First-principles data

the elementary step Si2H6* → SiH3SiH2* + H* on Cl-covered Mo(110) with 5.3 preadsorbed Cl atoms per nm² (surface cell area 1.12 nm²) was studied in rev-vdW-DF2 (remark: this method missed its lab check on clean surfaces' barriers; the layer rearranges into a higher form than its reference, and a lower one may exist; an adsorbate has partly split; an adsorbed state may be short-lived), where its transition-state energy relative to the separately adsorbed products equals 0.00 eV. H2* → 2 H* on acac-precovered Ru(0001) (1.9 acac/nm²) (1.59 nm² cell, acac: acetylacetonate) was studied in r2SCAN+rVV10//rev-vdW-DF2 (remark: the same calculation in rev-vdW-DF2 missed its lab check on clean surfaces' barriers), where its transition-state energy relative to the separately adsorbed products equals 0.96 eV and its energy of the activated complex relative to the reactant in the gas phase equals -0.37 eV. RhF(ads) → Rh(ads) + F(ads) on B-covered Rh(111) (23.8 B atoms/nm²) (surface cell area 1.01 nm²) was studied in optB88-vdW//rev-vdW-DF2 (remark: the same calculation in rev-vdW-DF2 missed its lab check on clean surfaces' barriers; the surface itself rearranges; the layer rearranges into a lower form than its reference; an adsorbed state may be short-lived; the layer has a lower arrangement that the search missed; the saddle has no imaginary mode on a rigid slab; counts from the reactant's rearranged layer), where its transition-state energy relative to the separately adsorbed products equals 1.63 eV.